DFT results

lanthanum monosulfide (space group P6₃/mmc, #194)
functional: DFT-r2SCAN
incompressibility: 77 GPa
experiment: LaS (fcc, Fm-3m): bulk modulus = 83 GPa

As₂Ca₆Se₃ (space group C2/m, #12)
functional: r2SCAN+rVV10
incompressibility: 39 GPa

Ag4CdP12 (space group Pbcn)
functional: DFT-r2SCAN
incompressibility: 69 GPa

lead hafnate (space group R3c, #161)
functional: DFT-r2SCAN
incompressibility: 96 GPa
experiment: PbHfO3 (orthorhombic perovskite, Pbam): bulk modulus = 142 GPa

HfSe₄Sn (space group P4₁22, #91)
functional: DFT-r2SCAN
incompressibility: 38 GPa

AuCs₃Si₄ (space group Pmmn, #59)
functional: DFT-r2SCAN
incompressibility: 20 GPa

Ru3V2O10 (space group P42/mnm)
functional: DFT-r2SCAN
incompressibility: 256 GPa

Au3Sn2Sb (space group P63/mmc)
functional: r2SCAN+rVV10
incompressibility: 94 GPa

Ga₂MoSnTa₈ (space group C2/c, #15)
functional: DFT-r2SCAN
incompressibility: 189 GPa

K₂Nb₃O₉Sn (space group P3m1, #156)
functional: DFT-r2SCAN
incompressibility: 165 GPa

tetragonal thallium monosulfide (space group I4/mcm, #140)
functional: r2SCAN+rVV10
incompressibility: 34 GPa
experiment: bulk modulus = 29 GPa (TlSe type (TlS I), polycrystal, 298 K, high-pressure X-ray diffraction)

MgRh2TiO6 (space group R3)
functional: r2SCAN+U
incompressibility: 219 GPa

N₃ReV₅ (space group Cm, #8)
functional: DFT-r2SCAN
incompressibility: 301 GPa

CS₂Zr₂ (space group P-3m1, #164)
functional: r2SCAN+rVV10
incompressibility: 59 GPa

AgTe₃ (space group Im-3m, #229)
functional: r2SCAN+rVV10
incompressibility: 60 GPa

Ba₅CsNb₂O₁₈Ta₄ (space group Pmmm, #47)
functional: DFT-r2SCAN
incompressibility: 190 GPa